According to r2SCAN+rVV10, the etch step (*N)3Si(NH2) + HF(g) + HF(g) → (*N)3SiF + HF(g) + NH3(g) (HF replacing NH2, with a second HF as the proton's relay) on NH2/NH-terminated a-Si3N4 (4.3 NH2 nm⁻², 4.3 NH nm⁻²) (reacting Si initially has N nearest neighbors at 1.72, 1.75, 1.77 and 1.77 Å and loses its bond to the one at 1.72 Å, 1.16 nm² cell) (remark: not checked against measurements; a proton is already shared or passed in the adsorbed state; one patch of a glass that a learned potential made; one site of one small amorphous model; the surface is metastable, as it has a lower form) has a co-adsorption energy of the two reactant molecules (negative if bound) of -1.93 eV.
According to rev-vdW-DF2//r2SCAN+rVV10, the etch step (*O)SiF2(CH3) + HF(g) + NH3(g) → *OH + NH3(g) + SiF3(CH3)(g) (HF breaking the last Si-O back bond, with NH3 as the proton's relay) on α-cristobalite SiO2(101) with 4.9 single silanols per nm² (1.63 nm² cell) (remark: not checked against measurements; a proton is already shared or passed in the adsorbed state) has a co-adsorption energy of the two reactant molecules (negative if bound) of -1.72 eV.
According to HSE06-D3(BJ)//r2SCAN+rVV10 with a ωB97M-V cluster correction, the etch step (*Ge)(*GeH)GeF2 + HF(g) + HF(g) → (*Ge)GeF3 + *GeH2 + HF(g) (HF breaking the Ge-Ge chain bond, with a second HF as the proton's relay; once the site has reacted with 1 HF) on H-Ge(110) surface with each top Ge atom singly terminated (1.36 nm² supercell) (remark: not checked against measurements) has a co-adsorption energy of the two reactant molecules (negative if bound) of -0.75 eV, an energy of the separated products relative to the separated reactants of 0.39 eV and a relative energy of the adsorbed product state (separated reactants = 0) of 0.04 eV.